- Sr$_{2}$La$_{2}$NaLiS$_{2}$Se$_{4}$ (space group Amm2): MS0 (remark: doubtful: it includes the strain energy of another functional's geometry) E$_{mix}$ (ref. SrLaNaSSe$_{2}$ and SrLaLiSSe$_{2}$, both Cmcm) 1.119 meV per atom